Simulation summary

Q: What does GGA-PBEsol give for tetragonal Li$_{2}$SbNbO$_{6}$ (P4/m, tetragonal)?
A: The elastic stiffness constant C$_{33}$ is 447.3 GPa, the elastic stiffness constant C$_{44}$ is 71.15 GPa, the Hill-averaged Poisson ratio is 0.236, the isotropic aggregate V$_{P}$ is 7.712 km s⁻¹, the aggregate shear-wave velocity V$_{S}$ is 4.533 km s⁻¹ and the θ$_{D}$ from the mean sound velocity is 668.3 K.

Task: estimate the GGA-PBE result for a free-standing 2D crystal of Ga$_{3}$As$_{3}$H$_{2}$ (fixed Ga$_{3}$P$_{3}$H$_{2}$ cell).
Answer: electron effective mass m* 0.32 m₀

Q: What does r2SCAN+D3(BJ) give for β-P$_{4}$S$_{5}$ (uniaxial [001] strain of -0.75%)?
A: The longest S–neighbour distance in the first coordination sphere is 2.129 Å and the average lateral strain is 0.208 %.

Task: estimate the GGA-PBEsol result for SrMg2Bi2 (P-3m1).
Answer: bulk elastic modulus 36 GPa